DFT results

r2SCAN run on Cs3KSn [I-43m] (remark: the magnetic order is undecided) finished: largest atomic moment = 0.03 μB, magnetisation = 0.01 T, size of the spin polarisation at Fermi level = 27 %
r²SCAN+rVV10 run on Ag₃Eu₆TlTe₁₄ [#193] (remark: the magnetic order is undecided) finished: largest atomic moment = 6.92 μB, magnetisation = 0.00 T, lead of parallel spins over the best other order = -1 meV per magnetic atom